Calculated properties

Calculations on an N atom (in C12H29N3Ta; bonded to 2 C and Ta) of the adsorbed product of the step O-H* + Ta(NtBu)(NEt2)3 → O-Ta(NtBu)(NEt2)2* + HNEt2 on hydroxylated monoclinic HfO$_2$($\bar{1}$11) surface (2.3 terminal OH/nm², 2.3 bridging OH/nm²) (coverage 0.76 per nm²) with PBEsol ΔSCF on r2SCAN+rVV10 geometries (remark: not checked against measurements; the product may have lower forms) yield a core-level N 1s binding-energy shift (relative to N bonded to 2 C and Ta in gaseous Ta(NtBu)(NEt2)3) of 0.18 eV. Calculations on Si$_2$H$_6$ adsorbed on Mo(321) with a precoverage of 3.6 N(CH$_3$)$_2$ nm⁻² (1.11 nm² cell) with r2SCAN+rVV10//rev-vdW-DF2 (remark: the same calculation in rev-vdW-DF2 missed its lab check on clean surfaces; an adsorbed state may be short-lived; only a state on top of the layer, and a chemisorbed one may have been missed; it may split as it lands) yield an adsorption energy (negative if bound) of -0.31 eV. Calculations on one H2 molecule in In$_2$O$_3$ (amorphous) (at one cell's bottleneck, in a ring of 3 In and 3 O atoms, centred 1.84 Å from the nearest atom of the undisturbed glass, closest contact H to O 1.87 Å) with r2SCAN on r2SCAN+rVV10 geometries (remark: not checked against measurements; a learned potential made the glass; for the intact gas, which may also react with the glass; a lower path may be missing) yield a barrier to permeation (highest point of the easiest path through the glass, relative to the free gas) of 2.25 eV and a barrier to diffusion (highest point of the easiest path through the glass, relative to the lowest site) of 1.77 eV. Calculations on a Ga atom (bonded to 4 O; 3.27 Å from the defect) at interstitial H (charge +1; as a hydroxyl; nearest metals Ga at 2.3 Å, Ga at 2.6 Å, In at 2.7 Å, Ga at 2.8 Å and In at 3.0 Å) in amorphous In-Ga-Zn oxide (In:Ga:Zn = 1:2:1) with r²SCAN (remark: such values missed their lab check; a learned potential made the glass) yield a quadrupole coupling C_Q of ⁷¹Ga of 23.9 MHz and a field-gradient asymmetry η of 0.74. Calculations on ZrO$_2$ (polar orthorhombic Pca2₁) doped with Al on 12.5% of the cation sublattice and charge-balanced by vacancies on 3.12% of O sites ((111) film at +2% biaxial strain, one quasi-random Zr28Al4O62 cell, uniform polarization reversal with oxygen crossing the cation planes, through Pbcm) with r2SCAN+rVV10 (remark: the polar phase is strongly distorted) yield a volume per cation site (at the transition state) of 33.49 Å³ and a calculated band gap (at the transition state) of 4.2 eV. Calculations on the polar Pca2₁ phase of Hf$_{0.75}$Zr$_{0.25}$O$_2$ with 6.25 cat.% Si (stress-free, one quasi-random Hf23Zr7Si2O64 cell) with r²SCAN (remark: not checked against measurements) yield a mean optical permittivity of 4.68. With r2SCAN+rVV10//rev-vdW-DF2, we obtain for the reaction Al(N(CH3)2)3* → Al(N(CH3)2)2* + N(CH3)2* on Al-terminated θ-CuAl2(001) precovered with 2.2 acac per nm² (1.83 nm² cell, acac: acetylacetonate) (remark: the same calculation in rev-vdW-DF2 missed its lab check on clean surfaces' barriers; the surface itself rearranges; the layer rearranges into a higher form than its reference, and a lower one may exist; the layer has a lower arrangement that the search missed) an activation barrier from the adsorbed reactant of 1.59 eV. Calculations on an O atom (bonded to 1 In and 2 Ga; 3.55 Å from the defect) at an O vacancy (charge +2; the missing O was bonded to 3 Ga; nearest metals Ga at 1.9 Å, Ga at 2.1 Å, Ga at 2.4 Å, Ga at 3.3 Å and Ga at 3.3 Å) in amorphous 1:3:2 indium-gallium-zinc oxide with LAK on r2SCAN geometries (remark: such values missed their lab check; a learned potential made the glass; includes a lasting rearrangement of the glass) yield a quadrupole coupling C_Q of ¹⁷O of 4.64 MHz. With r2SCAN-D4/SMD//B3LYP-D4 with no outer waters, we obtain for [Cr(C$_2$H$_3$N$_3$)(H$_2$O)$_5$]³⁺ + C$_2$H$_3$N$_3$ ⇌ [Cr(C$_2$H$_3$N$_3$)$_2$(H$_2$O)$_4$]³⁺ + H$_2$O in water (ligand, in any protonation state: 1,2,4-triazole) (remark: the same calculation in ωB97M-V/SMD missed its lab check; the method's mean absolute error on like measurements is 10.1 log units) a log10 of the binding constant at 25 °C of 4.0. With rev-vdW-DF2, we obtain for the band of the rock of CH3 bonded to Ru (the higher in wavenumber of 2 such; one mode per cell) at the reacting site after the step InMe3 → InMe2* + Me* on Ru(0001), with a quarter layer of O in hcp hollows (2×2) (1.0 nm² cell) (remark: not checked against measurements; the product may have lower forms) an infrared intensity (per cell, field normal to the surface) of 0.0 km/mol. With optB86b-vdW on r2SCAN geometries, we obtain for a Ru atom occupying an Al lattice site ($\mathrm{Ru_{Al}}$) in AuAl$_2$ [Fm$\bar{3}$m] (rich limits set by the pure elements or spontaneous vacancies, ignoring other compounds) (remark: not checked against measurements) a solution energy (Au-rich, Ru from bulk Ru) of 1.53 eV and a solution energy (Al-rich, Ru from bulk Ru) of 2.19 eV. With LDA, we obtain for rutile TiO2 with 2 La for Ti and 2 interstitial Li in 8 formula units (lowest arrangement found, stress-free, space group P1, the ideal rutile cell's axes a ≤ b) (remark: the same calculation in r2SCAN+rVV10 missed its lab check; the rutile cell is partly reconstructed; another form of the cell is lower in this method; undoped rutile TiO2 comes out much too soft) a soft-mode frequency along a of 220 cm-1, a soft-mode frequency along b of 188 cm-1, a soft-mode frequency along c of 231 cm-1, a soft-mode share of the ionic permittivity along a of 0.11, a soft-mode share of the ionic permittivity along b of 0.08 and a soft-mode share of the ionic permittivity along c of 0.08.